First-principles data

When K5Mo2S10Sc3 in C2/m is calculated with r²SCAN, the formation energy from the elements is -1.62 eV/atom.
We ran r²SCAN on Cs2TeO4 in Pnma and found that its ρ is 4.54 g/cm³, its formation energy with respect to competing phases is -115 meV per atom and its cohesive energy of the solid is 3.67 eV/atom.
When CrMnO6Sr2 in Cmc21 is calculated with r2SCAN+U, the formation energy from the elements is -2.58 eV/atom.
We ran r²SCAN on AsFeSe in Pmn21 and found that its maximum magnetic moment on an individual atom is 1.16 Bohr magnetons, its μ_0M_s is 0.00 T, its magnitude of the spin polarization at the Fermi level is 0.0 % and its energy of the lowest non-ferromagnetic order relative to the ferromagnetic state is -24 meV per magnetic atom.